formula; space group; theory; remark; formation enthalpy [eV per atom]
NbRu3Si2; P4/mmm; rev-vdW-DF2; doubtful: it includes the strain energy of another functional's geometry; -0.48
tetragonal Co4WMoTi6; #139; SCAN; doubtful: it includes the strain energy of another functional's geometry; -0.26